* amorphous In-Ga-Zn oxide (In:Ga:Zn = 1:2:1), O atom (neighbours Ga at 1.82 Å (which has 4 O), Ga at 1.95 Å (5 O), Ga at 1.98 Å (5 O)), defect-free, quenched sample 8, 1 eV broadening, energy scale calibrated to ZnO's measured peak: r2SCAN with a full core hole (remark: not checked against measurements; a learned potential made the glass) O K-edge XANES peak height (absolute cross section, peak 1 of 4) 1.12 Mb, X-ray absorption cross-section σ at the 2nd of 4 O K-edge peaks 0.91 Mb, peak absorption cross section σ_peak at the oxygen K edge (3rd peak out of 4) 0.85 Mb, σ_abs at the 4th of 4 O K-edge maxima 0.36 Mb
* second intermediate in the aqueous cleavage of the Zn-O bond of Zn(OH)(H2O)2-OZn(OH)(H2O)2 (a cluster model of an oxide of In, Ga, Zn or Sn, such as IGZO or ITO) by H2PO4⁻, 3 further explicit waters, etchant at 1 mol/L, a path on which the metal first binds the new group; at this point: with the bond whole and a new group other than water on the metal: ωB97M-V/SMD//B3LYP-D4 Wiberg bond index of the Zn–O bond to the leaving group 0.07, intrinsic atomic orbital (IAO) charge of the departing oxygen -0.86 e
* molybdenum monophosphide (MoP) (P-6m2, No. 187), Cl_i, most stable site, Cl next to 3 Mo and 6 P, Cl taken from Cl2 gas: PBEsol on rescaled r2SCAN geometries (remark: not checked against measurements) solution energy without ZPE correction 6.25 eV, solution energy E_sol with r²SCAN ZPE 6.31 eV
* amorphous InGaZnO_x (In/Ga/Zn molar ratio 2/1/2), O atom (bonded to 2 In, 1 Ga and 1 Zn; 3.22 Å from the defect) at an O vacancy holding two H (charge 0; as two H on metals; the missing O was bonded to 3 In and 1 Zn; nearest metals In at 2.0 Å, Zn at 2.1 Å, In at 2.2 Å, In at 2.3 Å and Zn at 3.6 Å): DFT (r2SCAN) (remark: such values missed their lab check; a learned potential made the glass) nuclear quadrupole coupling constant C_Q of ¹⁷O 3.65 MHz, EFG asymmetry parameter η 0.67
* beta-Ga2O3 (C2/m), Ge on Ga's site next to Mg on Ga's site, charge +1, spin 1/2, on the Ga site with 4 O at a mean 1.84 Å and the Ga site with 6 O at a mean 2.00 Å, about C1 symmetry, nucleus: O with 3 Ga at 1.91 to 2.04 Å, 2.34 Å from the atom with the most spin: r2SCAN on HSE06 geometries ¹⁷O quadrupolar coupling constant CQ -1.88 MHz, Voronoi atomic spin population ρ 0.368 electrons
* a-InGaO (In:Ga = 1:2), O atom (bonded to 2 In and 1 Ga; 2.78 Å from the defect) at interstitial H (charge -1; as H on metal; nearest metals Ga at 1.5 Å, In at 2.7 Å, Ga at 2.8 Å, Ga at 3.5 Å and Ga at 3.6 Å): LAK on r2SCAN geometries (remark: such values missed their lab check; a learned potential made the glass; usually not the lowest form at this charge; includes a lasting rearrangement of the glass) nuclear quadrupole coupling constant C_Q of ¹⁷O 4.05 MHz
* capacitor stack at 0 V (film: wurtzite Ga0.67Sc0.33N (0001), both electrodes: W-terminated WN (0001)), 8 cation planes thick, ordered alloy with zigzag chains of the rarer cation, NiAs-type WN strained to fit the film, single domain: r2SCAN+rVV10 (remark: not checked against measurements; an interface reacted) Pz(mid-film structure) − Pz(layered hexagonal) at zero field 116.6 μC cm⁻², dielectric displacement at the film centre 116.7 μC cm⁻², relative change in out-of-plane lattice spacing from bulk to film center at the same in-plane lattice 0.2 %
* θ-aluminium oxide (C2/m, No. 12), V_Al-H_i, charge -1, spin 1/2, on the Al site with 4 O at a mean 1.77 Å, about Cs symmetry, nucleus: Al with 4 O at 1.75 to 1.80 Å, 3.13 Å from the atom with the most spin, mean of 2 alike: hybrid DFT (HSE06) (remark: the isotropic part lacks core polarization) principal ²⁷Al hyperfine coupling of smallest magnitude 0.05 MHz, intermediate-magnitude principal value of the ²⁷Al hyperfine tensor -1.65 MHz, ²⁷Al principal hyperfine constant Aii (largest in magnitude) -1.70 MHz
* bixbyite indium sesquioxide, Hf_In-Mg_In, charge +1, spin 1/2, on the In site with 6 O at a mean 2.18 Å and the In site with 6 O at a mean 2.19 Å, about C1 symmetry, nucleus: O with 4 In at 2.13 to 2.32 Å, 2.66 Å from the atom with the most spin: r2SCAN on HSE06 geometries (remark: in a test radical the isotropic part was over 25% off the all-electron value) isotropic hyperfine parameter a for ¹⁷O -23.9 MHz, electron–nuclear dipolar coupling constant T for ¹⁷O (A∥ = A_iso + 2T) -26.2 MHz
* TS-1 of the aqueous oxidation of the Si–Ge bond of Si(GeH3)(OH)2–GeH3 (cluster representing SiGe) by H2O2, 4 further explicit waters, etchant at 1 mol/L, multistep oxidation; at this point: Si-O forms and H transfer: B3LYP-D4/C-PCM interatomic distance r(Si-Ge) for the bond to the departing group 2.411 Å, imaginary-mode frequency νi (magnitude) 507 1/cm, Si-O distance (forming bond) 1.987 Å, bond angle between the attacking and departing groups 84 °
* ferroelectric orthorhombic hafnium dioxide, Y_Hf-Y_Hf, in its lowest form at each charge: DFT (r2SCAN) (remark: the pair may not be bound; its two charges lie on unlike sites or axes; one charge would lose its carrier to a band; not checked against measurements) (0/2-) level relative to the valence band maximum -0.04 eV, ∂(ε(0/-2) − E_VBM)/∂P -10 meV/GPa, ∂(E_CBM − ε(0/-2))/∂P 21 meV/GPa
* Si2Cl6(ads) on TiSi2(111) (C54 phase, Si-terminated, precovered with C6H6 at 1.7 × 10¹⁴ cm⁻²), 1.82 nm² cell: r2SCAN+rVV10//rev-vdW-DF2 (remark: the same calculation in rev-vdW-DF2 missed its lab check on clean surfaces) ΔE_ads (negative for stable adsorption) -0.67 eV
* a-GaZnO (Ga:Zn = 1:2), Zn atom (bonded to 4 O at 1.88 to 1.97 Å), defect-free, quenched sample 6: LAK on r2SCAN geometries (remark: such values missed their lab check; a learned potential made the glass) ⁶⁷Zn quadrupole coupling constant (C_Q) 16.2 MHz
* 4H-SiC(0001) with one Si–H bond at every outermost Si atom, band of the symmetric Hf-N stretch of N bonded to two C and Hf (mixed with the rock of CH3 bonded to N; symmetric N-C stretch of CH3 bonded to N; one mode per cell) at the reacting site after the step Si-H* + Hf(NMe2)4 → Si-Hf(NMe2)3* + HNMe2, 1.0 nm² cell: DFT (PBEsol) (remark: the product may have lower forms) wave number (harmonic) 529 1/cm
* aqueous etch step in which water breaks the Si-H bond of SiH2(SiH3)-H (cluster model for silicon) with the aid of NH3, 3 further explicit waters, etchant at 1 mol/L, associative path: ωB97M-V/C-PCM//B3LYP-D4 (remark: this method missed its lab check; the change with temperature is unreliable) base-10 logarithm of the per-bond Eyring rate in s⁻¹ at 80 °C and an etchant concentration of 1 mol L⁻¹ -2.2
* adsorbed tungsten atom on freestanding single-layer WS2 (2H phase) under a biaxial tensile strain of 4%: r2SCAN+rVV10 (remark: the adatom has sunk in, nearly as a split interstitial; the same atoms are lower as another defect; not checked against measurements) neutral defect formation energy referenced to bcc W 5.37 eV, energy of formation when neutral, tungsten-rich environment 5.37 eV, energy of formation when neutral, sulfur-rich environment 7.76 eV
* amorphous InGaZnO_x (In/Ga/Zn molar ratio 1/4/1), O atom (neighbours Ga at 1.90 Å (which has 4 O), Ga at 1.92 Å (4 O), In at 2.08 Å (4 O); 2.44 Å from the defect) at an O vacancy (charge 0; the missing O was bonded to 3 Ga; nearest metals Ga at 1.4 Å, Ga at 1.7 Å, Ga at 2.0 Å, Ga at 3.3 Å and Ga at 3.7 Å): r2SCAN with half a core hole (remark: such values missed their lab check; a learned potential made the glass; includes a lasting rearrangement of the glass) O K-edge onset energy relative to that of the same atom in the defect-free cell 0.64 eV, defect-induced shift of the same atom's O K-edge absorption centroid -0.69 eV
* Pca2₁ Hf0.25Zr0.75O2 with 6.25% Sc on cation sites, compensated by vacancies on 1.56% of O sites, stress-free, one quasi-random Zr23Hf7Sc2O63 cell, uniform polarization reversal with oxygen crossing the cation planes, through Pbcm: DFT-LDA (remark: not checked against measurements) transition-state energy for polarization switching, relative to the initial polar state 139.9 meV per formula unit, E_reversed − E_initial (dopants fixed in place) 1.5 meV per formula unit, half of the polarisation reversal 2P_s along the c-axis 66.3 μC cm⁻²
* tungsten(IV) selenide (WSe2), Se PKA, 2H polytype, bonded to 3 W, 150-atom cell at 0 K, at r2SCAN+rVV10's lattice, kicked along [-1 0.04 0.96 0.42], 4° from pointing at a bonded neighbour, on a line that passes 0.2 Å from the W atom 2.5 Å ahead: r2SCAN molecular dynamics (remark: not checked against measurements; from the kinematics of one head-on collision with a free atom) lowest H ion impact energy that can deliver the threshold recoil for any residual damage 687 eV, lowest He ion impact energy that can deliver the threshold recoil for any residual damage 186 eV, lowest B ion impact energy that can deliver the threshold recoil for any residual damage 80.7 eV, lowest F ion impact energy that can deliver the threshold recoil for any residual damage 54.7 eV, lowest Ar ion impact energy that can deliver the threshold recoil for any residual damage 38.3 eV, lowest As ion impact energy that can deliver the threshold recoil for any residual damage 34.2 eV
* CuI(110) facet, reaction Cu* + I* + PMe3(g) → Cu vacancy + CuI(PMe3)(g) at a top Cu atom (originally bonded to 3 I), 1.52 nm² cell: r2SCAN+rVV10 (remark: not checked against measurements; includes a rearrangement of the surface; the vacancy's form may be peculiar to r2SCAN+rVV10) overall ΔE per removed atom 1.24 eV
* Pd in place of one Si atom 1.9 Å below the Si-terminated TaSi2(10-12) surface: BEEF-vdW on rescaled rev-vdW-DF2 geometries (remark: the same calculation in rev-vdW-DF2 missed its lab check on pure metals) energy to replace one silicon atom with palladium using the elemental solids as reservoirs 1.19 eV, impurity segregation energy, E(this site) − E(same site type 4.2 Å deep) -0.15 eV
* Pca2₁ HfO2 with 6.25% Er on cation sites, compensated by vacancies on 1.56% of O sites, (111) film at +2% biaxial strain, one quasi-random Hf30Er2O63 cell, uniform polarization reversal with the polar and spacer layers swapping roles: DFT (r2SCAN) (remark: not checked against measurements) E_reversed − E_initial (dopants fixed in place) 7.0 meV per formula unit, half of the polarisation reversal 2P_s along the c-axis 40.6 μC cm⁻²
* amorphous In-Ga-Zn oxide (In:Ga:Zn = 5:1:3), Zn atom (bonded to 4 O at 1.90 to 1.99 Å), defect-free, quenched sample 6: r2SCAN with semicore states (remark: such values missed their lab check; a learned potential made the glass) ⁶⁷Zn quadrupole coupling constant (C_Q) -15.5 MHz
* Hf2Si2O5N2 (amorphous), one N2 molecule, at one cell's bottleneck, in a ring of 4 Hf, 2 Si, 1 N and 5 O atoms, centred 1.08 Å from the nearest atom of the undisturbed glass, closest contact N to O 2.35 Å, at the transition state: r2SCAN+rVV10 (remark: a learned potential made the glass; bonds of the glass change; for the intact gas, which may also react with the glass; the barrier is only a lower bound for its path) highest harmonic frequency of the guest (host atoms fixed) 2300 1/cm, rigid-host harmonic frequency ω of guest mode 2 (in descending order of frequency) 380 1/cm, 3rd highest harmonic frequency of the guest (host atoms fixed) 360 1/cm, rigid-host harmonic frequency ω of guest mode 4 (in descending order of frequency) 300 1/cm, rigid-host harmonic frequency ω of guest mode 5 (in descending order of frequency) 210 1/cm
* hafnium diboride (HfB2) (P6/mmm, No. 191), vacancy-assisted Zr migration, on Hf's site, paired with a vacancy of Hf, rich limits set by the pure elements or spontaneous vacancies, ignoring other compounds: RPBE on r2SCAN geometries (remark: the same calculation in r2SCAN missed its lab check; may not be converged with the cell's size; diffusion in real samples may be far faster) activation energy of diffusion with equilibrium vacancies, Hf-rich 10.69 eV, activation energy of diffusion with equilibrium vacancies, B-rich 7.75 eV
* amorphous InGaZnO_x (In/Ga/Zn molar ratio 2/1/3), O atom (bonded to 2 In and 1 Zn; 3.11 Å from the defect) at an O vacancy holding one H (charge +1; as H on metal; the missing O was bonded to 1 In and 2 Zn; nearest metals Zn at 1.8 Å, In at 2.0 Å, Zn at 2.6 Å, Zn at 3.4 Å and Zn at 3.4 Å): DFT (r2SCAN) (remark: such values missed their lab check; a learned potential made the glass) nuclear quadrupole coupling constant C_Q of ¹⁷O 5.76 MHz, EFG asymmetry parameter η 0.41
* alpha-quartz silicon dioxide, As_Si-C_O, net spin 1 μB at charge 0 and 0 μB at charge -1: DFT (r2SCAN) (remark: it has rearranged away from the named sites; this method missed its lab check) (0/-) level relative to the valence band maximum 4.39 eV, (0/-) level's depth below the conduction band minimum 2.22 eV
* zinc(II) oxide (ZnO), N_O-Si_Zn, charge +1, Cs symmetry, local vibrational mode: the 2nd highest of 10: RPBE at r2SCAN's lattice (remark: its lab check passed, but had no case like this) wave number within the harmonic approximation 768 1/cm
* a-InZnO (In:Zn = 1:2), Zn atom (neighbours O at 1.83, 1.88 and 1.99 Å; nearest metal Zn at 2.88 Å; 2.19 Å from the defect) at an O vacancy (charge +2; the missing O was bonded to 2 In and 1 Zn; nearest metals In at 2.1 Å, Zn at 2.2 Å, In at 2.3 Å, Zn at 2.6 Å and Zn at 3.2 Å): LAK ΔSCF on r2SCAN geometries (remark: not checked against measurements; a learned potential made the glass; without the cell's charged background, about 0.2 eV higher per unit of positive charge) ΔEB(Zn 2p) with respect to the pristine-film Zn average 1.07 eV
* MgZnO2 (Pmc21), Sb on Mg's site, an ordered alloy: hybrid DFT (HSE06) (remark: the host's gap may be too narrow) (3+/+) level relative to the valence band maximum 1.85 eV, (3+/+) level's depth below the conduction band minimum 2.01 eV
* protonolysis reaction Al(C2H5)2Cl(g) + HCl(g) → Al(C2H5)Cl2(g) + C2H6(g): PW6B95-D3(BJ)//ωB97X-D3(BJ) enthalpy change of the reaction at 298 K -169.1 kJ/mol
* AlI4 adsorbed on Al/Cu-terminated η2-CuAl(001) (axes b < c < a): optB88-vdW//rev-vdW-DF2 (remark: the same calculation in rev-vdW-DF2 missed its lab check; some starts fell apart, so it may be short-lived) energy of formation from Al(s), HI(g) and H2(g) -7.45 eV